Calculated properties

| Crystal | Symmetry | System | Theory | Remark | Result |
|---|---|---|---|---|---|
| TaBr₅* → TaBr₄* + Br* on I-precovered, Si-terminated TaSi₂(101̄2) (6.5 I/nm²) | - | surface cell area 1.53 nm² | harmonic transition-state theory on RPBE//rev-vdW-DF2 | the surface itself rearranges; the layer rearranges into a higher form than its reference, and a lower one may exist; the search may have missed a lower arrangement of the layer; only an estimate, as no saddle converged; may be too fast, as any rise to the separated fragments isn't counted | log10 of the reactive uptake coefficient at 300 °C, excluding site blocking by the layer -24.3 |
| YAG (Y3Al5O12) | Ia-3d | interstitial Fe, with the pure elements as reservoirs | rev-vdW-DF2 with HSE06 band edges | a lower state may be missing; not checked against measurements | formation energy for E_F in the middle of the band gap 4.32 eV; most stable charge state with the Fermi level at midgap 2 e |
| clean copper (111) surface | - | reaction N2H4 → NHNH2* + H* (dissociative adsorption), 0.88 nm² surface cell | r2SCAN+rVV10 | not checked against measurements | adsorption energy before reaction (negative if bound) -0.98 eV; reaction energy relative to the separated reactants -1.05 eV |
| the reaction RhCp(CO)2* → Rh(cyclo[CCHCHCHCH])(CO)2* + H* on Rh(211) precovered with 11.2 H per nm² | - | 1.78 nm² cell | harmonic transition-state theory on optB88-vdW//rev-vdW-DF2 | the same calculation in rev-vdW-DF2 missed its lab check on clean surfaces' barriers; the barrier may be too low, as DFT didn't follow the whole path; DFT didn't follow the whole path; the saddle is mainly another motion than the bond's breaking; may be too fast, as any rise to the separated fragments isn't counted | log10 of the reactive uptake coefficient at 300 °C, excluding site blocking by the layer 0.0 |
| an O vacancy near the interface of amorphous HfO2 on amorphous In3GaZn2O8 | - | 2.0 Å into the amorphous In3GaZn2O8 from interface 2, total charge 0, reaction: the O vacancy + H2 → 2 H on its cations | hybrid DFT (HSE06) | one path at one site in one model; only one step of a longer route, starting from an intermediate; not checked against measurements | initial-state energy, E_IS, with the lone neutral site and H₂ in the gas phase as the energy zero 0.94 eV; E_TS relative to neutral site + H₂(g) 1.53 eV |
| zinc-blende InP | F4̄3m | O_P–N_P center, charge +1, atom: O with 3 In at 2.22 to 2.23 Å, part of the defect | HSE06 ΔSCF on r2SCAN geometries | such values missed their lab check; one k-point can split like atoms by about 0.3 eV | O 1s BE shift referenced to the oxygen-on-phosphorus defect with charge +1 -0.45 eV |
| orthorhombic Mo₂C | Pbcn | vacancy-mediated migration of Ga, substituting for Mo, with an Mo vacancy partner, cell setting a < c < b | DFT (r2SCAN) | not checked against measurements | solute–vacancy binding energy (positive = attractive) 0.56 eV |
| amorphous Ga-Zn-O with Ga:Zn = 2:1 | - | Ga atom (bonded to 4 O; 3.99 Å from the defect) at an O vacancy holding one H (charge +1; as H on metal; the missing O was bonded to 3 Ga; nearest metals Ga at 1.6 Å, Ga at 2.2 Å, Ga at 2.7 Å, Zn at 3.2 Å and Ga at 3.5 Å) | DFT (r2SCAN) | not checked against measurements; a learned potential made the glass; without the cell's charged background, about 0.2 eV higher per unit of positive charge; with the core hole its sign may differ | initial-state gallium 1s core-electron binding energy minus its mean value in the film without defects 0.09 eV; ΔE_B(Ga 1s, initial state) with respect to the same site in the defect-free cell -0.10 eV |